Computed values

Compound, Space group, Case, Theory, Remark, Result
Ta2TcC2, "P4/nmm, no. 129", -, r²SCAN, -, net magnetic moment μ 0.0 μB/atom
CoPd5Se4, I222, -, r²SCAN, -, bulk modulus B 114 GPa
LiCaSeI, "P6_3mc, no. 186", -, HSE, -, calculated electronic band gap 4.2 eV
Ni2TiSiO6, "P-1, no. 2", -, r2SCAN+U, -, mass density 4.73 g cm⁻³; energy relative to competing phases 36 meV atom⁻¹
Sn(OH)Br, "R-3, no. 148", -, r2SCAN+rVV10, -, ΔE_f -1.0 eV per atom
SrTa2H6, Fd-3m, (331) surface, r²SCAN, perhaps lowered by a distortion, surface energy 1.1 J/m²
Sc2VTe5, "C2/m, no. 12", -, r2SCAN+rVV10, -, average volume per atom 28 Å³/atom
LuYCo2C2, "Pmmm, no. 47", -, r²SCAN, -, bulk modulus B 140 GPa